* MoCuAl2 [P4/mmm]: OFR2 density of states within about 0.2 eV of the Fermi level 0.669 states/eV per atom, mean Fermi velocity 3.113 10⁵ m/s
* Ag2Al [Immm]: PBEsol density of states within about 0.4 eV of the Fermi level 0.245 states/eV per atom
* TiMo2Ge2 [P4/mbm]: PET-MAD-S 1.6 (machine-learned potential) lowest optical phonon at the zone centre (negative if imaginary) -78.25 cm⁻¹
* ordered Cu2PBr0.5Cl0.5 [I-4]: MACE-MPA-0 (machine-learned potential) elastic constant C11 33.91 GPa, elastic constant C12 57.81 GPa, elastic constant C13 36.97 GPa, elastic constant C33 44.04 GPa, elastic constant C44 13.70 GPa
* ordered Ba2AuAs0.5P0.5 [P2/m]: TASK computed band gap 1.33 eV
* ordered Mg0.2Hg0.8S0.2Te0.8 [I-4m2]: vdW-DF3-opt1 volume 32.9 Å³ per atom
* Ga6N2P3As [P3m1]: r2SCAN elastic constant C33 229.9 GPa, elastic constant C44 49.01 GPa, Poisson's ratio (Hill average) 0.263, Vickers hardness (empirical estimate) 8.466 GPa, longitudinal speed of sound in a polycrystal 6.004 km/s, transverse speed of sound in a polycrystal 3.406 km/s
* CrCo7 [P4/mmm], (001)-plane biaxial strain: +3%, cell clamped out of plane: r2SCAN computed band gap 0.00 eV